Calculated properties

## La2MgRu2 (P4/mbm), (301) surface
the study of adsorption in HSE06+D4 (starting from r²SCAN's structures) results
remark: on one of two sides that nearly tie
adsorption energy of H by HSE06+D4: -1.037 eV

## MgZnS2 (Pna2_1)
the study of doping limits (r²SCAN+rVV10, against HSE06's band edges) results
p-type doping limit above the valence-band top: 0.09 eV
n-type doping limit below the conduction-band bottom: 0.36 eV
higher doping limit: 0.36 eV

## Pu2Ga (P6_3/mmc)
r²SCAN results
largest atomic moment: 5.43 μB
magnetisation: 0.00 T
size of the spin polarisation at Fermi level: 0.00 %
lead of parallel spins over the best other order: -10 meV per magnetic atom

## Ti5NbC3 (C2/m)
r²SCAN results
remark: 70% if the elements aren't told apart
share of the equilibrium shape on its main form of face: 50 %

## (101)-oriented Sm2C2Te surface (C2/c)
the study of adsorption in HSE06+D4 (starting from r²SCAN's structures) results
adsorption energy of H by HSE06+D4: -0.11 eV

## V6AuAl (Pm-3), (211) surface
r²SCAN results
surface energy: 2.34 J/m2

## Mn3Fe2 (R-3m), (01-15) surface
r²SCAN results
adsorption energy of O by r2SCAN: -1.40 eV
adsorption energy of N by r2SCAN: -1.01 eV
adsorption energy of N less that of O by r2SCAN: 0.382 eV

## ZnBe2Te3 (Cc)
a search for surface states (r²SCAN) results
remark: may differ on a face or cut of like energy
calculated reach of empty surface states into the gap: 0.23 eV
calculated reach of filled surface states into the gap: 0.00 eV
calculated part of the gap that surface states fill: 0.23 eV

## Sc3Ni4Si4 (Immm), (121) surface
r²SCAN results
remark: on (121), next to Ni and Sc
energy of H2S's fragments side by side in r2SCAN: -2.29 eV

## Zr5O2N4 (C2/m), spin-paired calculation
r²SCAN results
calculated band gap: 0.00 eV

## (210)-oriented ScZr2Sb surface (P4_2/mmc)
r²SCAN+rVV10 results
surface energy: 1.59 J/m2

## Cu2CdSiTe2S2 (Fmm2)
r²SCAN results
density: 5.23 g/cm³
energy above competing phases: 78 meV/atom
cohesive energy: 3.37 eV/atom

## (100)-oriented rock-salt CaO surface
HSE06, as a correction to r²SCAN+rVV10 results
ionisation energy by HSE06: 4.98 eV
electron affinity by HSE06: -0.33 eV
observed: CaO (Fm-3m): electron affinity 1 eV

## Nb2CuAl3 (R-3m)
r²SCAN results
formation energy: -0.49 eV/atom

## MnFe2Co (I4/mmm)
r²SCAN results
bulk modulus: 151 GPa

## Mg15SnNb32O96 (C2)
r²SCAN results
density: 5.02 g/cm³
energy above competing phases: 10 meV/atom
cohesive energy: 6.48 eV/atom

## Y3NiPt (P2_1/m)
r²SCAN results
volume: 23.4 Å³/atom

## PdGeSb (P21/c)
r²SCAN results
shear modulus: 47 GPa
Young's modulus: 122 GPa

## Heusler Pd2TiAl, neutral point defect V_Pd
r²SCAN with the RPA's correction results
energy of a vacancy of Pd with the RPA's correction: 1.86 eV

## Nb4O5 (P42/nmc)
r²SCAN results
formation energy: -2.42 eV/atom

## Mg16In7AlP8N32 (Cm)
r²SCANh results
calculated band gap with spin-orbit coupling: 3.28 eV
density: 4.26 g/cm³
energy above competing phases: 17 meV/atom

## ScGe (Pnma), (210) surface
r²SCAN results
surface energy: 1.05 J/m2

## Ti3P-type Ta3Si
GGA-PBEsol results
volume: 16.5 Å³/atom

## CuSbS (Pnma)
r²SCAN+rVV10 results
volume: 22.1 Å³/atom

## β-MnO2 (P42/mnm)
r²SCAN results
formation energy: -2.01 eV/atom
observed: formation enthalpy -124.2 kcal/mol (pyrolusite, 298 K)

## (10-14)-oriented HfZrN2 surface (R-3m)
r²SCAN results
adsorption energy of H by r2SCAN: -0.46 eV

## Os3Si (P4/mmm)
r²SCAN results
volume: 13.3 Å³/atom

## (001)-oriented Ta4BeB3 surface (Amm2)
r²SCAN results
surface energy: 3.88 J/m2

## BaNb2O6 (Fm-3m)
HSE results
net magnetic moment: 0.00 μB/atom

## (0001)-oriented Mg3Nb6O11 surface (P-3m1)
band alignment in G0W0 (on r²SCAN's bands) results
ionisation energy by G0W0: 4.06 eV
electron affinity by G0W0 at the most stable face: 2.86 eV

## Zn3O(SO4)2 (P21/m)
DD-r²SCANH with spin-orbit coupling results
excess of the least direct gap over the band gap by DD-r2SCANH: 0.00 eV

## LiCaGaN2 (P21/c)
r²SCAN results
volume: 11.7 Å³/atom